DFT results

With r2SCAN+rVV10, we obtain for a film of hexagonal Ho(0001) on C-type Dy2O3(110), coincidence cell 2 (remark: this method failed a lab check: work of separation) an interface separation energy of 1.92 J/m2.
With r2SCAN, we obtain for a La3Cu gate electrode on a-HfO2 (remark: a learned potential made the glass) a Φ_m of the separated electrode of 2.72 eV.
Calculations on a film of tetragonal TaO2(110) on orthorhombic K2PtS2(011) with r2SCAN+rVV10 yield a d_min (film–substrate) of 2.46 Å and a dipole-induced potential shift at the interface of 1.70 eV.
With r2SCAN+rVV10 with HSE06 band edges, we obtain for hexagonal WN(10-10)/trigonal Te(10-10), coincidence cell 2 (remark: this method failed a lab check: a barrier's change between two metals on one substrate) a Schottky barrier Φ_n of 0.148 eV and a Schottky barrier Φ_p of 0.263 eV.
With r2SCAN+rVV10, we obtain for a film of tetragonal Mo5Si3(110) on cubic AlP(110) (remark: this method failed a lab check: work of separation) an interface separation energy of 2.26 J/m2.
With r2SCAN+rVV10, we obtain for a film of tetragonal SnO(001) on orthorhombic CaMnO3(010) an interface separation energy of 0.899 J/m2, a d_min (film–substrate) of 2.65 Å and a dipole-induced potential shift at the interface of -2.37 eV.
Calculations on a film of B2 HoMg(110) on monoclinic Ba2ZnO3(001) with r2SCAN+rVV10 yield a d_min (film–substrate) of 2.12 Å and a dipole-induced potential shift at the interface of 2.77 eV.
Calculations on BaTiO3/LaScO3 on LaScO3(001) with a dielectric-dependent hybrid + spin-orbit coupling yield a VBO (first layer − the second layer) of 0.345 eV, a calculated band gap of the first layer of 3.10 eV and a calculated band gap of the second layer of 6.17 eV.
With r2SCAN+rVV10 with HSE06 band edges, we obtain for I-42m Cu2HgSiTe4(001) on P42/nmc HgI2(001) a VBO (film − the substrate) of 1.69 eV and a CBO (film − the substrate) of 0.612 eV.
Calculations on an Os(0001)/Ga2O3(010) (β-gallia type) stack with r2SCAN+rVV10 (remark: this method failed a lab check: a work of adhesion's change between two substrates) yield a work of interfacial separation per unit area of 2.54 J/m2, a W_adh (upper limit 2 × metal surface energy) of 2.54 J/m2 and an angle of contact of 108 degrees.
With r2SCAN+rVV10, we obtain for a film of tetragonal Mo3B2(100) on rhombohedral As(0001), coincidence cell 2 an interface separation energy of 2.69 J/m2, a d_min (film–substrate) of 2.13 Å and a CPD of -0.481 eV.
With r2SCAN+rVV10 with HSE06 band edges, we obtain for tetragonal NbP(001)/cubic CdTe(100) (remark: this method failed a lab check: a barrier's change between two metals on one substrate) a Schottky barrier Φ_n of 0.120 eV and a Schottky barrier Φ_p of 1.17 eV.
With r2SCAN+rVV10 with HSE06 band edges, we obtain for Cm InGa3N4(010) [wurtzite (11-20)] on P4/nmm BiOBr(001) a VBO (film − the substrate) of 2.20 eV and a CBO (film − the substrate) of 1.60 eV.
With a dielectric-dependent hybrid + spin-orbit coupling, we obtain for the β-Al0.5In0.5GaO3/β-In0.5Ga1.5O3 heterojunction (substrate: β-In0.25Ga1.75O3(010)) (remark: this method failed a lab check: barrier for holes) a VBO (first layer − the second layer) of 0.136 eV.
With HSE06 + spin-orbit coupling, we obtain for the In0.1875Ga0.8125As0.75P0.25/GaAs0.8125P0.1875 heterojunction (substrate: GaAs(001)) a CBO (second layer − the first layer) of 0.150 eV, a VBO (first layer − the second layer) of -0.00524 eV, a calculated band gap of the first layer of 1.31 eV and a calculated band gap of the second layer of 1.46 eV.
Calculations on a vertical MoS2/CdPSe3 heterostructure of monolayers with r2SCAN+rVV10 with HSE06 band edges (remark: this method failed a lab check: barrier for holes) yield a VBO (bottom layer − the top layer) of -0.0146 eV.